Calculated properties

DFT (r2SCAN) predicts that the recoil ejection of AlCl2 from the surface of clean Al(111) surface after addition of 7.3 Cl/nm² (AlCl2 recoiling as a unit along the outward normal, bound to the surface by 2 Al–Cl bonds, its Al initially 2.07 Å below the uppermost atom, 0.83 nm² supercell at 0 K) has a mean d_Al-Cl to the surface prior to the kick of 2.19 Å, a mean r(Al-Cl) in the group before the kick of 2.11 Å, a total Bader charge of the group before recoil of 0.76 e, a Bader effective charge of the struck aluminum atom before momentum transfer of 2.38 e and an average Bader charge on the bonded Cl neighbours prior to recoil of -0.84 e.
rev-vdW-DF2 predicts that the band of the antisymmetric deformation of CH3 bonded to O (6 modes per cell) at the reacting site after the step O-H* + Si(nPr)(OMe)3 → O-Si(OMe)3* + C3H8 on SiO2(101) (α-cristobalite, 4.9 single silanols/nm²) (1.6 nm² supercell) (remark: not checked against measurements; the product may have lower forms) has an infrared intensity I⊥ (per cell, field perpendicular to the surface plane) of 12 km/mol.
rev-vdW-DF2 gives atomic H adsorbed on Al/Ir-terminated IrAl(110) precovered with 5.9 Al(CH3) per nm² (1.02 nm² cell) (remark: this method missed its lab check on clean surfaces) a formation energy E_f with respect to gaseous H2 of -0.17 eV and an adsorption energy difference from the bare surface (positive if weaker) of 0.45 eV.
hybrid DFT (HSE06) gives Hf on Al's site next to interstitial O in α-Al2O3 (R-3c) (charge 0, spin 1/2, about C1 symmetry, nucleus: O with 4 Al at 1.86 to 1.98 Å, 2.27 Å from the atom with the most spin) (remark: this charge is never the stable one) a ¹⁷O A_iso of -21.4 MHz, an electron–nuclear dipolar coupling constant T for ¹⁷O (A∥ = A_iso + 2T) of -6.58 MHz, an electric quadrupole interaction constant eQV_zz/h of O-17 of 2.10 MHz, an EFG asymmetry parameter η of 0.63, a Voronoi atomic spin population ρ of 0.036 electrons and a s-projected spin magnetization within the atom's PAW sphere of 0.003 electrons.
LAK on r²SCAN geometries predicts that a Ga atom (bonded to 4 O; 3.92 Å from the defect) at an O vacancy with one H 2.6 Å away (charge -1; as H on metal; the missing O was bonded to 4 Zn; the metals nearest to the vacant site are Zn at 1.5 Å, Zn at 1.6 Å, Zn at 1.8 Å, Zn at 2.1 Å and Zn at 3.5 Å) in amorphous oxide of Ga and Zn in the atomic ratio 1:2 (remark: such values missed their lab check; a learned potential made the glass; metals trap two of the electrons, and in HSE06 such forms are almost never as stable as charge +1; the sign means little, as η is near 1) has a C_Q(⁷¹Ga) of 13.0 MHz.
DLPNO-CCSD(T)/CBS//B3LYP-D4 plus ωB97M-V/SMD solvation with no outer waters gives the conversion of [TaO(OH)4(H2O)]⁻ by C6H6O3 into [TaO(C6H5O3)(OH)3]⁻ plus 2 H2O in aqueous solution (ligand, in any protonation state: maltolate) (remark: not checked against measurements, and ωB97M-V/SMD's mean absolute error on binding constants is 9.3 log units) a logarithm of the equilibrium constant (log_10 K) at 25 °C of 9.0.
DD-RSH-CAM gives nitrogen in an interstitial position in zircon-type ZrSiO4 (remark: a lower state may be missing; an unsure finite-size correction; the carriers may be the host's own; a charge may not be stable; this method missed its lab check) a (5+/3+) thermodynamic transition level above the valence band edge of 1.60 eV and a (5+/3+) thermodynamic transition level below the conduction band edge of 6.40 eV.
rev-vdW-DF2 on r²SCAN+rVV10 geometries predicts that single Cd atom on freestanding monolayer 1H-MoTe2 with an O_Te substitutional defect in the upper face (remark: the same calculation in r2SCAN+rVV10 missed its lab check) has a binding energy at the most stable site, relative to the free atom (positive = bound) of 0.41 eV, a saddle-point energy for permeation relative to the free atom of 2.92 eV, an energy relative to an adatom on the pristine sheet at its deepest site of -0.24 eV and an energy at the through-sheet saddle point with respect to an adatom on the defect-free sheet of 3.09 eV.
rev-vdW-DF2 predicts that CF3C(O)O adsorbed on Ir(100) (remark: this method missed its lab check) has a ΔE_form (ref. H2O(g), CH4(g), HF(g), H2(g)) of 3.63 eV.
HSE06-D3(BJ)//r²SCAN+rVV10 predicts that the reaction Al* + 3 F* + 2 CH3COOH(g) → AlF(CH3COO)2(g) + 2 HF(g) at the added Al atom (originally bonded to 5 F) on α-AlF3(01-12) carrying one AlF3 adspecies (surface unit cell of 1.92 nm²) (remark: r2SCAN+rVV10 missed its lab check on which materials etch) has an overall energy of reaction per atom etched of 2.75 eV.
DFT (r2SCAN) predicts that an O atom (bonded to 2 In and 2 Ga; 3.88 Å from the defect) at interstitial H (charge +1; as a hydroxyl; nearest metals Ga at 2.3 Å, Ga at 2.6 Å, Ga at 2.8 Å, Ga at 2.8 Å and Ga at 2.8 Å) in amorphous oxide of In and Ga in the atomic ratio 1:5 (remark: not checked against measurements; a learned potential made the glass; without the cell's charged background, about 0.2 eV higher per unit of positive charge; with the core hole its sign may differ) has a ΔEB(O 1s, initial state) with respect to the pristine-film O average of 0.75 eV and an O 1s binding energy shift in the initial-state approximation, relative to the same atom without the defect of 0.19 eV.
harmonic transition-state theory on r²SCAN+rVV10//rev-vdW-DF2 gives the reaction SiIOH* → SiOH* + I* on Mo/Si-terminated tetragonal MoSi2(110) (remark: the same calculation in rev-vdW-DF2 missed its lab check on barriers; the saddle has no imaginary mode on a rigid slab) a log10 kf(200 °C) in s⁻¹ of 12.4, a log10 kf(300 °C) in s⁻¹ of 12.4, a log10 kf(400 °C) in s⁻¹ of 12.4 and a log10 of the reverse reaction rate per site in s⁻¹ at unit coverages and 300 °C of 10.3.
rev-vdW-DF2 gives the reaction Pt(CH3)3(Cp)* → Pt(CH2)(CH3)2(Cp)* + H* on Si-terminated PtSi(011) (axes b < a < c) precovered with 17.7 Pt per nm² (1.58 nm² cell) (remark: this method missed its lab check on clean surfaces' barriers; an adsorbed state may be short-lived; the barrier may be far too high, as the path may not begin at the reactant's lowest pose) an activation barrier relative to the adsorbed reactant of 0.65 eV.
rev-vdW-DF2 gives SiH3 adsorbed on Si-terminated CoSi2(111) carrying 3.4 preadsorbed C2H5C5H4 per nm² (1.49 nm² surface supercell) (remark: the surface itself rearranges; the layer has a lower arrangement that the search missed) a sum of net atomic Bader charges over the adsorbate of -0.05 e, a change in work function due to adsorption of 0.34 eV and an ω_max of the adsorbate (harmonic) of 2067 cm⁻¹.
HSE06 at r²SCAN's lattice predicts that a silicon monovacancy next to phosphorus substituting for silicon in 3C-SiC (F-43m) (polytype 3C, total charge Q = 0, local symmetry Cs) (remark: the ground state's spin is unsure) has a defect bond length d_P-C (shortest) of 1.749 Å.
RPBE on rescaled r²SCAN geometries predicts that a free-standing [0001] nanowire (d = 0.82 nm) of VSi2 (P6222) (modeled as a periodic V9Si18 cell of 27 atoms) has a DOS at EF of 0.448 states/(eV atom).
r²SCAN with spin–orbit coupling + Boltzmann transport gives HfAu3 (Pmmn) (a < b setting) (remark: the same calculation in r2SCAN missed its lab check) a phonon-limited electrical resistivity along a at 373 K of 30.9 micro-ohm cm, a phonon-limited electrical resistivity along b at 373 K of 21.5 micro-ohm cm, a ρph along the c axis at 373 K of 49.1 micro-ohm cm and a directionally averaged electron-phonon resistivity at 373 K of 30.2 micro-ohm cm.
r²SCAN+rVV10 predicts that one H2 molecule in a-GeO2 (at one cell's bottleneck, in a ring of 9 Ge and 9 O atoms, centred 2 Å from the nearest atom of the undisturbed glass, closest contact H to O 2.09 Å) (remark: not checked against measurements; a learned potential made the glass) has an Ea for permeation (highest transition state on the easiest route through the glass vs. the free gas) of 0.54 eV, an energy barrier for diffusion along the easiest path through the glass (highest point minus lowest-energy site) of 0.69 eV and a ZPVE contribution to the permeation energy barrier of 0.15 eV.
RPBE//rev-vdW-DF2 predicts that ZnCl2 adsorbed on Ru(0001) with an Zn precoverage of 15.7 nm⁻² (1.02 nm² surface supercell) (remark: the same calculation in rev-vdW-DF2 missed its lab check on clean surfaces) has an adsorption energy, with more negative values meaning stronger binding of -0.13 eV.
HISS predicts that interstitial O near the interface of SiO2 on Si3N4 (1.4 Å into the amorphous Si3N4 from interface 2, bonded to 2 Si at charge +2, bonded to 2 Si at charge -2) (remark: one site in one model; includes a wider rearrangement of the stack; its depth differs with its charge; the same calculation in HSE06 missed its lab check) has a defect level (+1/0) above EV of a-Si3N4 of 1.08 eV.
DFT (r2SCAN) gives La- and P-codoped o-Hf0.5Zr0.5O2 (Pca2₁), La at 6.25% and P at 6.25% of the cation sublattice (mechanically free, single SQS configuration Hf14Zr14La2P2O64, uniform polarization flip, spacer layers turn polar and polar layers turn into spacers) (remark: not checked against measurements; the polar phase is strongly distorted; a more distorted form of the stress-free polar phase is lower) an energy barrier for polarization reversal of 35.6 meV per formula unit, an energy difference between the reversed and initial states at fixed dopant positions of 11.6 meV per formula unit and a ½ΔP on switching, c-axis component of 40.4 μC/cm2.
DFT (PBEsol) predicts that a triangle-shaped rhodium nanoisland containing 15 atoms on the (111) terrace of Rh (Fm-3m) (no reconstruction, monatomic height, on regular lattice sites, (6×6) surface cell, bounded by B-type steps with triangular microfacets) has an electron work function of 4.8 eV.
PBEsol on r²SCAN geometries predicts that antimony in an interstitial position in Mo2N (I41/amd) (remark: not checked against measurements; the host's order may not be its lowest; the perfect host can distort, which makes this less sure) has a dissolution energy of Sb, referenced to bulk Sb of 7.22 eV.
rev-vdW-DF2 predicts that the saddle-point configuration for an inward S hop at the Nb(110) surface (between the most favorable on-surface site and the most favorable site in the first 2.15 Å below the surface, 1.6 S atoms/nm²) has a vibrational wavenumber of S in the frozen host (lower of two modes normal to the path) of 204 cm⁻¹ and a frozen-host vibration frequency of the sulfur atom for the harder of its two modes transverse to the path of 403 cm⁻¹.
r²SCAN+rVV10 predicts that the etch step (*N)SiF3 + H(g) → *N• + SiHF3(g) (H• breaking the last Si-N back bond, from the Si side; once the site has reacted with 2 HF) on amorphous Si3N4 with surface concentrations [F] = 4.3 nm⁻² and [NH] = 4.3 nm⁻² (site Si initially bonded to F (1.57 Å), F (1.58 Å), F (1.58 Å) and N (1.67 Å), breaking the 1.67 Å bond, 1.16 nm² cell) (remark: not checked against measurements; one patch of a glass that a learned potential made; one site of one small amorphous model; the surface is metastable, as it has a lower form) has a ΔE_ads prior to reaction (< 0 when bound) of -0.11 eV.
LAK on r²SCAN geometries gives an O atom (bonded to 4 Zn; 3.07 Å from the defect) at interstitial H (charge -1; as a hydroxyl; nearest metals Zn at 2.4 Å, Zn at 2.4 Å, In at 2.6 Å, In at 2.7 Å and Zn at 2.7 Å) in amorphous oxide of In and Zn in the atomic ratio 1:2 (remark: such values missed their lab check; a learned potential made the glass; it may ionize in a larger cell; metals trap two of the electrons, and in HSE06 such forms are almost never as stable as charge +1; includes a lasting rearrangement of the glass) a nuclear quadrupole coupling constant C_Q of ¹⁷O of -1.58 MHz.
DFT (r2SCAN) predicts that oxygen interstitial defect in amorphous In-Ga-Zn oxide of metal composition In:Ga:Zn = 2:3:1 (site mean) (remark: a learned potential made the glass; not checked against measurements; it may sooner change its charge at most sites; a lower hop is often missed) has a lowest single-hop barrier (charge 0, the O-O bond passes to another pair of O) of 1.07 eV.
hybrid DFT (HSE06) predicts that V_O defect in amorphous In-Al oxide, In/Al = 2/1 (averaged across sites, EF at the CBM, relative to half the O2 energy) (remark: a learned potential made the glass; not checked against measurements; some of its traps are shallow in r2SCAN, and may ionise in a larger cell) has a formation energy of the defect in the 0 charge state of 3.64 eV.
HSE06-D3(BJ)//r²SCAN+rVV10 predicts that the reaction In (second layer) + Si (top layer) → In (top layer) + Si (second layer) (direct exchange between the top two layers; the two bonded atoms swap places directly, with no adatom or vacancy to help) on biaxially strained (−3.0%) clean Si(001)-(2×1) (surface cell area 2.22 nm²) (remark: not checked against measurements; its electronic state is in doubt; the surface rearranged as it relaxed) has a barrier height with respect to an intermediate of 0.75 eV and a ΔE‡_rev of 1.58 eV.
HSE06 on r²SCAN geometries gives a Ga atom (bonded to 4 O; 3.74 Å from the defect) at an O vacancy (charge 0; the missing O was bonded to 2 Ga and 1 Zn; nearest metals Ga at 1.5 Å, Ga at 1.6 Å, Zn at 2.2 Å, Zn at 3.6 Å and Zn at 3.6 Å) in amorphous indium gallium zinc oxide with an atomic ratio of In:Ga:Zn = 1:4:1 (remark: such values missed their lab check; a learned potential made the glass) a C_Q(⁷¹Ga) of 22.2 MHz.
PBEsol on HSE06 geometries gives Nb on Zr's site next to interstitial H in monoclinic ZrO2 (P21/c) (charge +1, spin 1/2, about C1 symmetry, nucleus: Zr with 7 O at 2.05 to 2.26 Å, 3.54 Å from the atom with the most spin) a Voronoi atomic spin population ρ of 0.007 electrons.
r²SCAN molecular dynamics gives the recoil ejection of NH3 from the surface of aminated monoclinic HfO2(001), with 3.8 bridging NH2 and 3.8 bridging OH per nm², then modified (added HF: 5.7 per nm²) (0.6074 eV recoil of NH3 as a whole along the outward surface normal, no covalent bonds to the surface, N 0.73 Å below the highest atom, 1.06 nm² cell, 0 K, single trajectory) an outward normal displacement Δz of NH3 at 20.8 fs of 0.52 Å, an outward normal displacement Δz of NH3 at 44.8 fs of 1.01 Å, an outward normal displacement Δz of NH3 at 74.8 fs of 1.50 Å and an outward normal displacement Δz of NH3 at 113.8 fs of 2.01 Å.